Computed values

| crystal | functional | remark | binding energy of the free neutral atom to the sheet (positive if bound) [eV] |
|---|---|---|---|
| Al adatom on a freestanding GaTe monolayer | r2SCAN+rVV10 | the same atoms are lower as another defect; not checked against measurements | 1.09 |
| free-standing 2H-WS2 monolayer with an adsorbed Mn atom | rev-vdW-DF2 | its spin or shape changed in this method; not checked against measurements | 0.64 |